DFT results

1. low-density a-InGaZnO₄ (ρ = 5.53 g/cm³), In atom (neighbours O at 2.05, 2.06, 2.10 and 2.11 Å; H at 2.43 Å; nearest metal Zn at 3.18 Å; 2.43 Å from the defect) at interstitial H (charge 0; as H on metal; nearest metals Zn at 1.7 Å, In at 2.4 Å, Zn at 2.7 Å, Zn at 3.0 Å and Zn at 3.8 Å): DFT (r2SCAN) (remark: a learned potential made the glass; the structure isn't a minimum in HSE06; this form is never the stable one in HSE06) net s spin on the atom (in its PAW sphere) -0.004 electrons, net p spin on the atom (in its PAW sphere) -0.006 electrons, net d spin on the atom (in its PAW sphere) 0.000 electrons